First-principles data

Crystal	Symmetry	Case	Functional	DOS within ~0.4 eV of E<sub>F</sub> [states/eV per atom]
InLa<sub>2</sub>Ge<sub>2</sub>	P4/mbm	point defect Pb<sub>In</sub>, 1 in 6	HSE06	0.370